monoclinic Cs1 S1 Se1 (C2/c) by r²SCAN+rVV10 -> magnetic moment per atom 0.00 μ_B/atom
orthorhombic Bi1 Pt5 Y10 (Aea2) by r2SCAN -> magnetic moment per atom 0.04 μ_B/atom
rhombohedral Cd10 Mg14 Se26 Zn3 (R3m) by r2SCAN -> magnetic moment per atom 0.00 μ_B/atom
tetragonal Al2 Ni1 Pt1 (P4/mmm) by r2SCAN -> magnetic moment per atom 0.00 μ_B/atom
orthorhombic In2S3 (indium sulfide) (Cmc2_1) by r²SCAN+rVV10 -> magnetic moment per atom 0.00 μ_B/atom
rhombohedral Cu4 S3 (R-3m) by PBEsol -> magnetic moment per atom 0.00 μ_B/atom
tetragonal As2 Cs1 Ga2 Ir2 Ru2 (P-4m2) by r2SCAN -> magnetic moment per atom 0.00 μ_B/atom
Sc6S7 (P-3) by r²SCAN+rVV10 -> magnetic moment per atom 0.00 μ_B/atom
tetragonal lanthanum oxyfluoride by r2SCAN -> magnetic moment per atom 0.00 μ_B/atom
AlSi2C2N (P3m1) by r²SCAN+rVV10 -> magnetic moment per atom 0.00 μ_B/atom
orthorhombic SnSe (tin selenide) (Cmcm) by r²SCAN+rVV10 -> magnetic moment per atom 0.00 μ_B/atom
tetragonal Nb7 Pd1 Se1 (P4/nmm) by rev-vdW-DF2 -> magnetic moment per atom 0.00 μ_B/atom
tetragonal B8 Ho4 Si3 (P4/mbm) by r2SCAN (remark: 4f moments left out) -> magnetic moment per atom 0.00 μ_B/atom
monoclinic In31 Mo1 Sn16 Te16 (P2) by r²SCAN+rVV10 -> magnetic moment per atom 0.00 μ_B/atom
Mo3Ga2Ge4 (Fdd2) by r²SCAN+rVV10 (remark: the magnetic order is undecided) -> magnetic moment per atom 0.12 μ_B/atom
monoclinic Hg3 Ra5 Sb1 (P2_1/c) by r²SCAN+D4 -> magnetic moment per atom 0.00 μ_B/atom
Ho4Ag2O7 (C2/m) by r2SCAN (remark: 4f moments left out) -> magnetic moment per atom 0.00 μ_B/atom
cubic N8 W1 Zr7 (Fm-3m) by r2SCAN -> magnetic moment per atom 0.00 μ_B/atom
BaZnO2 (P3121) by HSE06 -> magnetic moment per atom 0.00 μ_B/atom
tetragonal Al1 Cu3 Ni2 Pt8 Zn2 (P4/mmm) by r2SCAN -> magnetic moment per atom 0.00 μ_B/atom
IrPt2Al2 (I4/mmm) by r2SCAN -> magnetic moment per atom 0.00 μ_B/atom
MgZn3TeS3 (P3m1) by r²SCAN+rVV10 -> magnetic moment per atom 0.00 μ_B/atom
orthorhombic As2 Li3 Mg3 Sb1 (Imm2) by r²SCAN+rVV10 -> magnetic moment per atom 0.00 μ_B/atom
monoclinic Ta2O3(OH)4·5H2O (C2) by r²SCAN+rVV10 -> magnetic moment per atom 0.00 μ_B/atom